When [In(CN)(H2O)5]²⁺(aq) (octahedral, singlet, ligand bound by 1 C; ligand, in any protonation state: cyanide) is calculated with B3LYP-D4/C-PCM with no outer waters, the bond length from In to the ligand's C is 2.176 Å, the shortest bond length from In to water is 2.229 Å and the longest bond length from In to water is 2.239 Å.